Relaxed structures from a DFT study of interstitial H near the interface of SiO2 on relaxed Si0.75Ge0.25(001)

They can include metastable forms and reference structures, such as a clean host or a free molecule. Learned potentials proposed many of the starting structures, and made any amorphous part.

A periodic cell (Ge24H5O72Si112, charge +1), relaxed in r2SCAN:
213
Lattice="10.9898 0 0 0 10.9898 0 0.0872 0.6446 30.3031" pbc="T T T"
H 2.742 8.343 0.037
O 10.649 5.242 0.132
O 10.923 0.369 0.307
O 5.292 9.128 0.435
O 3.517 10.959 0.381
Ge 6.618 1.207 0.542
Ge 1.736 7.317 0.541
Si 4.698 4.704 0.706
Si 6.574 6.265 0.719
Si 0.961 1.537 0.83
Si 9.873 10.192 0.787
Si 9.511 4.364 0.888
Si 5.779 8.23 1.724
Si 2.745 0.405 1.796
Si 5.605 2.906 1.936
Si 2.882 5.698 1.887
Si 0.121 8.495 1.922
Si 8.212 0.207 2.052
Si 10.83 2.967 2.189
Si 8.214 5.664 2.256
Si 4.221 7.098 3.233
Si 1.551 9.824 3.232
Si 4.16 1.608 3.265
Si 1.455 4.332 3.264
Si 9.699 7.146 3.318
Si 6.953 9.663 3.272
Si 9.538 1.548 3.483
Si 6.941 4.155 3.466
Ge 5.515 0.111 4.6
Si 2.872 8.455 4.637
Ge 0.08 0.136 4.663
Si 2.812 2.965 4.656
Ge 5.515 5.644 4.679
Ge 0.065 5.693 4.666
Si 8.35 8.449 4.721
Si 8.288 2.905 4.882
Ge 6.885 1.481 6.128
Ge 1.453 1.576 6.065
Si 4.143 4.292 6.096
Si 9.697 4.313 6.121
Ge 6.959 7.038 6.074
Ge 1.474 7.091 6.059
Si 4.175 9.781 6.074
Si 9.696 9.783 6.111
Si 2.827 0.166 7.445
Si 5.554 8.431 7.436
Si 0.069 2.938 7.463
Si 5.517 2.917 7.459
Si 2.807 5.673 7.456
Si 8.324 5.662 7.476
Si 0.068 8.427 7.47
Si 8.328 11.135 7.48
Si 4.163 1.556 8.816
Si 9.682 1.56 8.808
Si 1.451 4.287 8.809
Si 6.946 4.261 8.799
Si 4.177 7.062 8.79
Si 9.669 7.058 8.817
Si 1.465 9.78 8.814
Si 6.946 9.766 8.805
Si 2.834 2.945 10.17
Si 8.335 2.925 10.174
Ge 0.033 5.635 10.181
Ge 5.537 5.647 10.158
Si 2.836 8.42 10.183
Si 8.302 8.428 10.171
Ge 0.069 11.155 10.194
Ge 5.559 11.154 10.182
Ge 1.491 1.588 11.596
Ge 6.972 1.574 11.602
Si 4.168 4.285 11.575
Si 9.659 4.261 11.596
Ge 1.453 7.018 11.576
Ge 6.933 7.047 11.572
Si 4.193 9.772 11.574
Si 9.652 9.767 11.552
Si 5.574 2.991 12.95
Si 8.295 5.642 12.94
Si 10.991 8.379 12.89
Si 2.88 11.162 12.944
Si 0.092 2.965 12.973
Si 2.804 5.601 12.978
Si 5.523 8.4 12.96
Si 8.35 11.142 12.961
Si 1.403 9.761 14.136
Si 4.277 1.591 14.293
Si 9.725 1.578 14.282
Si 4.098 7.04 14.303
Si 9.67 6.967 14.287
Si 6.998 9.704 14.271
Si 1.458 4.265 14.425
Si 6.886 4.386 14.361
Si 8.406 3.054 15.574
Si 2.659 8.4 15.574
Ge 0.1 11.119 15.622
Ge 5.651 11.094 15.633
Si 2.834 2.808 15.745
Si 8.353 8.351 15.659
Ge 0.08 5.716 15.815
Ge 5.48 5.816 15.8
Si 7.328 1.401 16.745
Ge 3.737 10.123 16.745
Si 2.012 0.813 16.846
Si 10.133 9.332 16.851
Si 0.89 7.687 16.984
Si 4.059 4.359 17.071
Ge 9.774 4.153 17.223
Si 6.891 7.246 17.161
H 6.283 2.432 17.399
H 10.764 3.076 17.682
O 8.324 0.974 17.952
O 3.047 5.186 18.102
O 7.491 6.087 18.134
O 6.321 8.394 18.2
H 3.958 9.753 18.198
Si 5.223 2.861 18.439
O 9.739 9.785 18.395
O 1.829 0.678 18.514
O 1.105 7.584 18.636
O 4.325 1.555 18.751
Si 8.721 5.447 18.96
Si 8.841 10.925 19.102
O 2.206 3.002 19.316
Si 2.835 1.537 19.44
Si 2.254 4.585 19.396
O 0.746 5.119 19.402
O 9.705 6.662 19.432
O 6.169 3.164 19.685
Si 0.311 6.657 19.701
Si 6.455 9.056 19.677
O 7.484 10.295 19.699
O 9.71 0.72 20.227
O 5.005 9.602 20.184
O 8.095 4.776 20.306
Si 6.646 4.251 20.797
O 2.962 4.937 20.788
O 5.516 5.401 20.823
O 6.973 7.982 20.785
O 3.781 7.397 20.866
O 3.062 1.129 20.965
O 0.718 6.989 21.218
Si 4.09 5.903 21.393
Si 4.178 8.875 21.388
Si 10.228 11.299 21.72
O 2.857 9.683 21.815
O 9.897 9.725 21.85
O 0.822 0.471 21.997
Si 2.41 11.213 22.139
O 6.763 3.467 22.182
Si 6.71 8.025 22.395
O 5.237 8.687 22.62
O 9.405 1.132 22.83
Si 0.424 6.679 22.779
O 4.009 5.834 22.994
O 6.824 6.524 22.953
O 10.928 5.175 23.124
O 10.105 7.515 23.177
O 7.801 8.913 23.167
Si 9.41 8.947 23.175
O 2.986 0.597 23.591
O 1.753 7.014 23.644
Si 6.342 3.101 23.703
O 4.996 2.229 23.752
Si 9.062 1.85 24.242
Si 3.099 6.329 24.248
O 7.498 2.186 24.322
O 9.933 3.182 24.337
Si 10.042 4.771 24.43
Si 7.037 5.872 24.427
O 6.179 4.498 24.508
O 8.591 5.476 24.534
O 9.882 9.635 24.515
Si 3.933 1.394 24.641
O 2.776 5.039 25.143
O 3.92 7.398 25.135
O 3.011 2.451 25.428
O 9.386 0.952 25.534
O 6.512 6.955 25.517
O 4.657 11.431 25.74
O 10.832 5.177 25.771
Si 10.072 10.519 25.815
O 0.676 10.672 26.021
Si 3.149 3.867 26.18
Si 5.136 7.52 26.209
O 5.227 9.06 26.694
O 4.603 4.05 26.858
O 9.41 9.812 27.112
Si 4.498 10.468 27.052
O 2.916 10.254 27.308
O 2.153 3.895 27.423
Si 10.575 5.127 27.359
Si 1.439 10.859 27.434
O 4.86 6.59 27.502
O 9.079 5.653 27.701
O 1.369 1.426 27.799
O 10.71 3.607 27.952
Si 5.141 5.066 27.993
O 0.669 6.146 28.022
O 6.711 4.707 28.112
Si 1.177 2.946 28.264
O 5.079 11.096 28.445
O 0.624 10.004 28.54
Si 10.055 9.521 28.566
Si 7.952 5.434 28.835
O 10.089 7.974 28.982
O 4.44 4.905 29.445
Si 0.32 6.967 29.38
O 7.379 6.814 29.508
H 7.424 2.385 29.618
O 9.239 10.323 29.703
O 1.55 3.029 29.826
O 8.569 4.484 30.013
Si 5.079 11.227 30.084

A periodic cell (Ge24H5O72Si112, charge +1), relaxed in r2SCAN:
213
Lattice="10.9898 0 0 0 10.9898 0 0.0872 0.6446 30.3031" pbc="T T T"
H 2.734 8.338 0.031
O 10.63 5.243 0.123
O 10.928 0.382 0.293
O 5.278 9.117 0.434
O 3.496 10.945 0.39
Ge 6.596 1.199 0.533
Ge 1.729 7.315 0.544
Si 4.692 4.694 0.701
Si 6.569 6.26 0.722
Si 0.958 1.546 0.845
Si 9.875 10.201 0.764
Si 9.506 4.362 0.896
Si 5.769 8.225 1.725
Si 2.733 0.4 1.808
Si 5.595 2.9 1.937
Si 2.877 5.692 1.885
Si 0.112 8.5 1.915
Si 8.206 0.203 2.034
Si 10.819 2.968 2.203
Si 8.207 5.661 2.261
Si 4.212 7.095 3.234
Si 1.538 9.823 3.236
Si 4.151 1.606 3.269
Si 1.448 4.334 3.268
Si 9.691 7.15 3.316
Si 6.948 9.664 3.267
Si 9.521 1.543 3.483
Si 6.931 4.151 3.468
Ge 5.51 0.111 4.601
Si 2.863 8.454 4.639
Ge 0.068 0.137 4.667
Si 2.804 2.965 4.659
Ge 5.507 5.643 4.681
Ge 0.057 5.698 4.668
Si 8.342 8.45 4.72
Si 8.276 2.903 4.887
Ge 6.872 1.483 6.135
Ge 1.444 1.578 6.069
Si 4.133 4.293 6.098
Si 9.688 4.316 6.122
Ge 6.952 7.04 6.076
Ge 1.465 7.094 6.064
Si 4.168 9.782 6.074
Si 9.685 9.784 6.114
Si 2.82 0.168 7.448
Si 5.548 8.435 7.438
Si 0.061 2.943 7.466
Si 5.502 2.92 7.466
Si 2.8 5.675 7.458
Si 8.317 5.664 7.481
Si 0.059 8.431 7.475
Si 8.319 11.137 7.482
Si 4.15 1.56 8.826
Si 9.672 1.563 8.809
Si 1.443 4.293 8.813
Si 6.934 4.264 8.802
Si 4.17 7.065 8.791
Si 9.661 7.063 8.825
Si 1.457 9.784 8.818
Si 6.939 9.771 8.809
Si 2.816 2.949 10.18
Si 8.32 2.923 10.174
Ge 0.029 5.64 10.189
Ge 5.532 5.657 10.162
Si 2.83 8.421 10.184
Si 8.298 8.438 10.179
Ge 0.059 11.16 10.197
Ge 5.556 11.161 10.189
Ge 1.462 1.599 11.61
Ge 6.973 1.571 11.62
Si 4.161 4.291 11.573
Si 9.643 4.262 11.587
Ge 1.448 7.027 11.587
Ge 6.927 7.06 11.579
Si 4.186 9.775 11.57
Si 9.649 9.776 11.564
Si 5.569 3.002 12.948
Si 8.3 5.651 12.932
Si 10.992 8.396 12.906
Si 2.869 11.166 12.931
Si 0.036 2.959 12.99
Si 2.798 5.602 12.983
Si 5.522 8.419 12.968
Si 8.356 11.142 12.992
Si 1.4 9.789 14.154
Si 4.268 1.583 14.267
Si 6.897 4.4 14.348
Si 9.676 6.968 14.291
Si 4.096 7.054 14.297
Si 6.995 9.711 14.298
Si 9.688 1.589 14.355
Si 1.419 4.265 14.404
Si 8.312 3.036 15.642
Si 2.674 8.423 15.569
Ge 5.694 11.163 15.634
Si 2.777 2.777 15.677
Si 8.355 8.333 15.675
Ge 0.115 11.141 15.677
Ge 0.092 5.729 15.829
Ge 5.481 5.811 15.767
Ge 3.799 10.129 16.717
Si 2.074 0.801 16.894
Si 4.113 4.222 16.93
Si 10.136 9.325 16.852
Si 7.142 1.553 16.972
Si 0.917 7.713 16.985
Ge 9.775 4.147 17.209
Si 6.899 7.205 17.18
H 10.765 3.082 17.691
O 8.376 0.98 17.911
Si 5.437 2.666 18.074
O 3.267 5.002 18.145
O 7.466 6.015 18.202
O 6.35 8.352 18.229
H 4.022 9.747 18.168
O 9.731 9.75 18.402
O 2.039 0.677 18.568
H 6.462 4.6 18.623
O 1.161 7.647 18.643
O 4.488 1.759 19.02
Si 8.802 5.452 18.985
Si 8.855 10.937 19.059
O 6.21 3.823 19.201
O 0.873 5.169 19.314
O 2.146 2.973 19.44
Si 2.347 4.543 19.401
O 9.779 6.677 19.404
Si 2.95 1.594 19.543
Si 0.393 6.672 19.68
Si 6.483 9.081 19.674
O 7.477 10.345 19.662
O 9.745 0.71 20.186
O 5.031 9.615 20.188
O 8.156 4.86 20.394
Si 6.652 4.419 20.768
O 3.03 4.932 20.803
O 3.743 7.441 20.845
O 7.043 8.046 20.799
O 5.555 5.563 20.927
O 3.146 1.147 21.065
O 0.735 6.925 21.23
Si 4.066 5.976 21.425
Si 4.195 8.896 21.386
Si 10.266 11.288 21.67
O 2.88 9.689 21.842
O 9.928 9.718 21.833
O 6.534 3.293 21.882
O 0.852 0.468 21.951
Si 2.426 11.212 22.173
Si 6.76 8.081 22.402
O 5.257 8.675 22.613
O 9.457 1.145 22.769
Si 0.356 6.635 22.779
O 6.94 6.579 22.94
O 3.96 5.941 23.02
O 10.854 5.132 23.134
O 10.012 7.469 23.103
O 7.816 9.004 23.192
Si 9.431 8.953 23.162
Si 6.261 3.047 23.492
O 2.923 0.554 23.666
O 4.945 2.16 23.672
O 1.648 6.997 23.692
O 7.483 2.219 24.08
Si 9.03 1.824 24.168
O 6.121 4.476 24.232
Si 3.019 6.352 24.28
O 9.927 3.122 24.415
Si 7.005 5.833 24.375
Si 10.006 4.718 24.465
O 10.013 9.572 24.5
Si 3.921 1.37 24.647
O 8.533 5.381 24.59
O 2.741 5.019 25.127
O 3.814 7.412 25.2
O 9.187 0.847 25.432
O 3.043 2.455 25.445
O 6.403 6.86 25.477
O 4.693 11.436 25.735
O 10.818 5.168 25.776
Si 10.035 10.517 25.781
O 0.603 10.855 26.023
Si 3.168 3.88 26.178
Si 5.082 7.505 26.216
O 5.224 9.052 26.667
O 4.639 4.11 26.802
Si 4.483 10.455 27.028
O 9.407 9.784 27.079
O 2.886 10.249 27.201
Si 10.587 5.115 27.37
Si 1.434 10.901 27.41
O 2.213 3.909 27.454
O 4.851 6.616 27.545
O 9.093 5.633 27.721
O 1.472 1.441 27.87
O 10.756 3.594 27.948
Si 5.147 5.081 27.995
O 0.68 6.14 28.023
O 6.716 4.718 28.109
Si 1.23 2.965 28.296
O 5.024 11.066 28.443
Si 10.062 9.52 28.536
O 0.627 10.009 28.489
Si 7.958 5.427 28.848
O 10.098 7.978 28.964
O 4.444 4.88 29.439
Si 0.32 6.965 29.379
O 7.39 6.811 29.516
H 7.392 2.382 29.604
O 9.254 10.336 29.67
O 1.562 3.071 29.865
O 8.562 4.469 30.025
Si 5.052 11.212 30.083

A periodic cell (Ge24H5O72Si112, charge +1), relaxed in r2SCAN:
213
Lattice="10.9898 0 0 0 10.9898 0 0.0872 0.6446 30.3031" pbc="T T T"
H 2.689 8.352 0.019
O 10.525 5.344 0.102
O 10.891 0.339 0.317
O 5.281 9.105 0.418
O 3.497 10.93 0.39
Ge 6.59 1.194 0.536
Ge 1.68 7.319 0.509
Si 4.669 4.696 0.685
Si 6.557 6.247 0.706
Si 0.946 1.503 0.808
Si 9.847 10.169 0.828
Si 9.479 4.375 0.879
Si 5.764 8.217 1.714
Si 2.722 0.385 1.802
Si 5.571 2.898 1.925
Si 2.849 5.704 1.858
Si 0.097 8.478 1.942
Si 8.183 0.21 2.059
Si 10.83 2.976 2.145
Si 8.177 5.647 2.263
Si 4.191 7.098 3.216
Si 1.527 9.816 3.241
Si 4.131 1.604 3.262
Si 1.436 4.337 3.25
Si 9.665 7.133 3.323
Si 6.924 9.662 3.272
Si 9.523 1.569 3.459
Si 6.898 4.146 3.467
Ge 5.488 0.111 4.601
Si 2.787 2.97 4.65
Si 2.852 8.452 4.64
Ge 0.052 0.146 4.654
Ge 5.479 5.646 4.674
Ge 0.04 5.688 4.664
Si 8.321 8.449 4.721
Si 8.266 2.909 4.875
Ge 6.862 1.485 6.125
Ge 1.425 1.584 6.061
Si 4.112 4.297 6.097
Si 9.669 4.317 6.122
Ge 6.926 7.042 6.071
Ge 1.447 7.093 6.057
Si 4.148 9.785 6.078
Si 9.668 9.792 6.104
Si 2.799 0.176 7.444
Si 5.529 8.438 7.438
Si 0.042 2.945 7.464
Si 5.492 2.925 7.459
Si 2.779 5.679 7.46
Si 8.295 5.671 7.475
Si 0.042 8.438 7.466
Si 8.303 11.141 7.48
Si 4.132 1.569 8.818
Si 9.655 1.569 8.81
Si 1.42 4.298 8.813
Si 6.92 4.271 8.802
Si 4.15 7.072 8.792
Si 9.639 7.072 8.816
Si 1.437 9.793 8.814
Si 6.919 9.776 8.807
Si 8.31 2.936 10.179
Si 2.799 2.958 10.179
Ge 10.993 5.65 10.183
Ge 5.511 5.659 10.161
Si 2.812 8.436 10.182
Si 8.275 8.44 10.177
Ge 0.043 11.169 10.199
Ge 5.535 11.171 10.182
Ge 1.449 1.611 11.614
Ge 6.944 1.591 11.61
Si 4.141 4.299 11.579
Si 9.631 4.277 11.602
Ge 1.429 7.035 11.572
Ge 6.903 7.061 11.58
Si 4.166 9.794 11.572
Si 9.623 9.786 11.555
Si 8.264 5.652 12.947
Si 10.972 8.402 12.884
Si 2.86 11.191 12.945
Si 0.045 2.984 13.005
Si 5.547 3.012 12.959
Si 2.776 5.62 12.98
Si 5.495 8.425 12.962
Si 8.325 11.161 12.969
Si 1.381 9.795 14.126
Si 4.257 1.61 14.308
Si 9.658 1.609 14.321
Si 9.656 6.981 14.271
Si 4.063 7.069 14.301
Si 6.969 9.727 14.272
Si 1.44 4.286 14.439
Si 6.856 4.402 14.382
Si 8.293 3.021 15.649
Si 2.631 8.438 15.569
Si 8.34 8.365 15.63
Ge 5.66 11.13 15.648
Ge 0.094 11.17 15.609
Si 2.833 2.848 15.771
Ge 0.059 5.743 15.816
Ge 5.436 5.846 15.798
Ge 3.735 10.15 16.732
Si 10.099 9.387 16.802
Si 2.014 0.842 16.854
Si 7.051 1.577 16.966
Si 0.854 7.735 16.965
Si 4.113 4.351 17.129
Si 6.888 7.251 17.129
Ge 9.741 4.166 17.199
H 10.738 3.11 17.694
O 7.46 6.094 18.131
O 8.118 1.143 18.202
Si 5.393 2.688 18.158
O 6.35 8.42 18.164
H 3.948 9.779 18.19
O 3.142 5.07 18.275
O 9.663 9.899 18.316
O 1.85 0.703 18.519
O 1.088 7.641 18.616
O 4.312 1.675 18.822
Si 8.72 5.478 18.93
Si 8.792 10.971 19.133
O 0.751 5.187 19.434
O 9.688 6.704 19.394
Si 2.83 1.557 19.481
H 7.233 2.406 19.474
O 2.075 2.969 19.504
Si 2.22 4.549 19.512
O 6.457 3.001 19.59
Si 0.294 6.723 19.685
Si 6.487 8.994 19.671
O 7.518 10.226 19.794
O 9.726 0.727 20.239
O 5.038 9.513 20.201
O 8.107 4.814 20.313
O 5.403 5.103 20.702
O 6.987 7.838 20.714
Si 6.714 4.203 20.82
O 3.889 7.276 20.918
O 3.126 1.03 20.962
O 2.834 4.926 20.951
O 0.612 7.16 21.197
Si 4.102 5.766 21.439
Si 4.257 8.771 21.42
Si 10.285 11.3 21.713
O 2.95 9.579 21.872
O 9.767 9.79 21.913
O 0.892 11.287 21.936
Si 2.48 11.113 22.13
O 6.819 3.348 22.153
Si 6.764 7.826 22.324
O 5.349 8.581 22.623
O 9.653 1.283 22.816
O 6.771 6.292 22.835
Si 0.531 6.846 22.78
O 4.183 5.678 23.044
O 10.889 5.396 23.109
O 7.915 8.53 23.158
Si 9.429 9.011 23.28
O 1.982 6.969 23.451
O 10.546 7.894 23.5
O 3.028 0.558 23.58
Si 6.444 2.973 23.703
O 5.021 2.24 23.767
O 9.597 3.459 24.144
O 7.522 1.901 24.218
Si 9.136 1.941 24.192
Si 3.197 6.248 24.217
Si 10.005 4.971 24.4
Si 7.079 5.854 24.387
Si 3.957 1.373 24.631
O 6.49 4.352 24.551
O 8.674 5.869 24.553
O 9.435 9.942 24.562
O 2.75 4.998 25.111
O 3.906 7.356 25.141
O 3.016 2.422 25.405
O 6.448 6.92 25.422
O 9.685 1.263 25.548
O 4.685 11.424 25.736
O 10.838 5.116 25.764
Si 10.024 10.697 25.828
O 0.64 10.523 25.95
Si 3.139 3.838 26.158
Si 5.131 7.503 26.192
O 5.232 9.044 26.666
O 4.597 4.066 26.813
Si 4.494 10.446 27.032
O 9.342 10.086 27.162
O 2.903 10.216 27.233
O 2.147 3.855 27.401
Si 10.563 5.079 27.354
Si 1.422 10.806 27.35
O 4.897 6.588 27.501
O 1.33 1.391 27.645
O 9.062 5.597 27.684
O 10.7 3.561 27.941
Si 5.135 5.053 27.979
O 0.651 6.096 28.024
O 6.696 4.669 28.11
Si 1.164 2.882 28.21
O 5.036 11.069 28.439
Si 10.03 9.59 28.543
O 0.611 10.035 28.517
Si 7.94 5.395 28.829
O 10.072 8.005 28.786
Si 0.258 6.999 29.318
O 4.415 4.892 29.421
O 7.378 6.782 29.499
H 7.394 2.365 29.607
O 1.56 2.915 29.766
O 9.222 10.27 29.756
O 8.552 4.449 30.011
Si 5.054 11.206 30.081

A periodic cell (Ge24H5O72Si112, charge +1), relaxed in r2SCAN:
213
Lattice="10.9898 0 0 0 10.9898 0 0.0872 0.6446 30.3031" pbc="T T T"
H 2.728 8.353 0.048
O 10.647 5.244 0.142
O 10.902 0.349 0.31
O 5.289 9.119 0.435
O 3.508 10.945 0.393
Ge 6.605 1.202 0.546
Ge 1.726 7.322 0.551
Si 4.69 4.708 0.698
Si 6.569 6.261 0.72
Si 0.948 1.518 0.808
Si 9.853 10.178 0.805
Si 9.509 4.361 0.893
Si 5.772 8.226 1.728
Si 2.729 0.401 1.801
Si 5.588 2.905 1.933
Si 2.875 5.698 1.888
Si 0.108 8.49 1.937
Si 8.197 0.206 2.061
Si 10.831 2.958 2.177
Si 8.205 5.658 2.257
Si 4.21 7.099 3.238
Si 1.535 9.825 3.241
Si 4.142 1.61 3.266
Si 1.445 4.331 3.263
Si 9.683 7.143 3.326
Si 6.936 9.664 3.281
Si 9.53 1.551 3.481
Si 6.923 4.155 3.465
Ge 5.496 0.114 4.605
Si 2.858 8.456 4.642
Ge 0.063 0.138 4.671
Si 2.798 2.968 4.66
Ge 5.503 5.645 4.684
Ge 0.051 5.691 4.669
Si 8.334 8.449 4.729
Si 8.274 2.907 4.881
Ge 6.867 1.486 6.131
Ge 1.436 1.581 6.072
Si 4.127 4.295 6.102
Si 9.678 4.317 6.124
Ge 6.943 7.042 6.083
Ge 1.457 7.093 6.063
Si 4.156 9.785 6.08
Si 9.678 9.787 6.118
Si 5.535 8.437 7.441
Si 2.808 0.17 7.452
Si 0.048 2.944 7.467
Si 5.498 2.921 7.469
Si 2.79 5.677 7.461
Si 8.308 5.665 7.486
Si 0.051 8.431 7.478
Si 8.308 11.14 7.485
Si 4.139 1.561 8.828
Si 9.66 1.568 8.812
Si 1.429 4.294 8.812
Si 6.927 4.267 8.808
Si 4.158 7.07 8.795
Si 9.652 7.064 8.829
Si 1.446 9.788 8.823
Si 6.923 9.775 8.81
Si 2.799 2.949 10.18
Si 8.314 2.929 10.184
Ge 11.012 5.641 10.194
Ge 5.516 5.656 10.164
Si 2.821 8.428 10.192
Si 8.279 8.437 10.174
Ge 0.046 11.167 10.199
Ge 5.537 11.16 10.195
Ge 1.452 1.599 11.617
Ge 6.947 1.583 11.617
Si 4.138 4.293 11.572
Si 9.644 4.265 11.601
Ge 1.443 7.029 11.591
Ge 6.909 7.062 11.579
Si 4.17 9.78 11.59
Si 9.624 9.783 11.551
Si 5.532 3.002 12.948
Si 8.279 5.653 12.931
Si 10.973 8.404 12.881
Si 0.044 2.966 13.009
Si 2.792 5.607 12.998
Si 5.507 8.411 12.981
Si 8.329 11.148 12.975
Si 2.853 11.175 12.954
Si 1.369 9.781 14.146
Si 4.249 1.595 14.301
Si 9.661 1.588 14.329
Si 6.866 4.4 14.335
Si 4.092 7.046 14.33
Si 9.662 6.982 14.266
Si 6.961 9.733 14.296
Si 1.442 4.265 14.437
Si 8.241 2.992 15.6
Si 2.64 8.417 15.567
Si 8.379 8.384 15.649
Ge 0.073 11.145 15.647
Ge 5.668 11.163 15.664
Si 2.825 2.827 15.755
Ge 0.076 5.753 15.798
Ge 5.481 5.785 15.818
Ge 3.729 10.15 16.705
Si 2.002 0.826 16.855
Si 10.126 9.359 16.885
Si 7.101 1.565 17.011
Si 0.881 7.713 16.983
Si 4.195 4.225 17.106
Ge 9.657 4.208 17.095
Si 6.841 7.352 17.101
H 10.592 3.181 17.745
O 8.349 0.974 17.934
O 6.247 8.516 18.115
O 3.269 5.065 18.217
H 3.89 9.746 18.158
Si 5.461 2.603 18.277
O 9.692 9.76 18.435
O 1.83 0.667 18.52
O 7.414 6.366 18.483
O 1.109 7.592 18.633
O 4.333 1.48 18.678
Si 8.762 5.386 18.981
Si 8.826 10.956 19.102
O 0.86 5.1 19.335
H 7.092 6.795 19.333
Si 2.898 1.488 19.428
O 2.233 2.942 19.407
Si 2.353 4.516 19.439
O 9.764 6.557 19.49
Si 6.375 9.16 19.608
O 6.098 3.093 19.689
Si 0.388 6.606 19.69
O 7.448 10.343 19.719
O 9.704 0.724 20.241
O 4.937 9.64 20.167
O 8.064 4.702 20.271
O 6.879 7.934 20.606
Si 6.605 4.158 20.767
O 5.531 5.374 20.812
O 3.796 7.371 20.83
O 3.176 1.04 20.941
O 2.959 4.906 20.876
O 0.775 6.945 21.207
Si 4.109 5.885 21.401
Si 4.148 8.856 21.367
Si 10.29 11.341 21.717
O 2.832 9.64 21.847
O 10.062 9.754 21.881
O 0.884 0.57 21.954
Si 2.452 11.206 22.124
O 6.774 3.424 22.171
Si 6.723 7.991 22.265
O 5.267 8.659 22.547
O 9.458 1.144 22.844
Si 0.457 6.667 22.767
O 6.888 6.516 22.868
O 7.845 8.924 22.902
O 4.071 5.878 23.006
O 10.943 5.172 23.12
Si 9.439 8.95 23.125
O 10.15 7.526 23.155
O 3.024 0.58 23.582
O 1.78 7.005 23.635
Si 6.368 3.092 23.702
O 5.023 2.225 23.765
Si 3.125 6.335 24.249
Si 9.097 1.856 24.256
O 7.531 2.189 24.328
O 9.952 3.197 24.366
Si 10.058 4.786 24.43
Si 7.057 5.89 24.367
O 6.206 4.513 24.469
O 8.609 5.5 24.507
O 9.687 9.587 24.549
Si 3.952 1.387 24.638
O 2.804 5.036 25.13
O 3.913 7.42 25.142
O 3.018 2.447 25.407
O 6.513 6.994 25.426
O 9.425 0.953 25.542
O 4.669 11.432 25.746
O 10.839 5.216 25.768
Si 10.02 10.478 25.817
O 0.638 10.548 25.981
Si 3.156 3.858 26.168
Si 5.156 7.532 26.183
O 5.235 9.065 26.693
O 4.606 4.038 26.855
O 9.364 9.817 27.139
Si 4.488 10.464 27.05
O 2.899 10.252 27.274
O 2.145 3.871 27.397
Si 10.575 5.138 27.356
Si 1.407 10.823 27.383
O 4.917 6.581 27.464
O 1.299 1.405 27.689
O 9.078 5.66 27.699
O 10.698 3.608 27.922
Si 5.158 5.059 27.98
O 0.674 6.141 28.034
O 6.722 4.684 28.111
Si 1.152 2.914 28.214
O 0.605 10.005 28.527
O 5.051 11.086 28.451
Si 10.037 9.517 28.578
Si 7.955 5.426 28.835
O 10.085 7.968 28.982
O 4.443 4.927 29.428
Si 0.318 6.967 29.388
O 7.37 6.802 29.506
H 7.413 2.38 29.622
O 9.221 10.303 29.724
O 1.538 2.96 29.774
O 8.576 4.478 30.011
Si 5.067 11.219 30.091
